DFT results

Within r²SCAN, NiAu3Zn (space group Cmcm) is found to have a reflection dip wavelength λ<sub>dip</sub> of 610 nm and a R at the reflectance dip of 59 %.
Within r²SCAN, RbB<sub>6</sub> (space group Pm-3m) is found to have a reflection dip wavelength λ<sub>dip</sub> of 580 nm and a R at the reflectance dip of 0.0 %.
Within r2SCAN+rVV10, In4Sb3P (space group Pmm2) is found to have a reflection dip wavelength λ<sub>dip</sub> of 440 nm and a R at the reflectance dip of 38 %.
Ca<sub>2</sub>AlSi<sub>2</sub> (space group P4/mbm) was studied in r²SCAN, where its reflection dip wavelength λ<sub>dip</sub> equals 630 nm and its R at the reflectance dip equals 40 %.
TbPo (space group Fm-3m) was studied in r2SCAN+rVV10, where its reflection dip wavelength λ<sub>dip</sub> equals 510 nm and its R at the reflectance dip equals 13 %.
LaPaPt<sub>2</sub>Ge<sub>2</sub> (space group P-3m1) was studied in r²SCAN, where its reflection dip wavelength λ<sub>dip</sub> equals 580 nm and its R at the reflectance dip equals 41 %.
La<sub>4</sub>Y<sub>3</sub>ScTe<sub>8</sub> (space group R-3m) was studied in r2SCAN+rVV10, where its reflection dip wavelength λ<sub>dip</sub> equals 480 nm and its R at the reflectance dip equals 11 %.
Within r²SCAN, MnNi<sub>2</sub>Rh (space group P4/mmm) is found to have a reflection dip wavelength λ<sub>dip</sub> of 640 nm and a R at the reflectance dip of 56 %.
Within r²SCAN, AgMg<sub>5</sub>Se<sub>6</sub> (space group C2/m) is found to have a reflection dip wavelength λ<sub>dip</sub> of 650 nm and a R at the reflectance dip of 11 %.
Within r²SCAN, ZrAl<sub>2</sub>Si (space group I4/mmm) is found to have a reflection dip wavelength λ<sub>dip</sub> of 700 nm and a R at the reflectance dip of 51 %.
Hf<sub>4</sub>ZnPN<sub>2</sub> (space group P-6m2) was studied in r²SCAN, where its reflection dip wavelength λ<sub>dip</sub> equals 400 nm and its R at the reflectance dip equals 43 %.
Y<sub>4</sub>Ru<sub>3</sub>Rh (space group Pmmm) was studied in r²SCAN, where its reflection dip wavelength λ<sub>dip</sub> equals 420 nm and its R at the reflectance dip equals 35 %.
Within r²SCAN, Ba<sub>2</sub>Pd (space group I4<sub>1</sub>/amd) is found to have a reflection dip wavelength λ<sub>dip</sub> of 440 nm and a R at the reflectance dip of 26 %.
TlAg<sub>5</sub>Te<sub>4</sub> (space group Immm) was studied in r2SCAN+rVV10, where its reflection dip wavelength λ<sub>dip</sub> equals 540 nm and its R at the reflectance dip equals 27 %.
Mn<sub>2</sub>NiIn (space group F-43m) was studied in r²SCAN, where its reflection dip wavelength λ<sub>dip</sub> equals 560 nm and its R at the reflectance dip equals 40 %.
Y<sub>2</sub>PdAgGa<sub>4</sub> (space group Amm2) was studied in r²SCAN, where its reflection dip wavelength λ<sub>dip</sub> equals 410 nm and its R at the reflectance dip equals 46 %.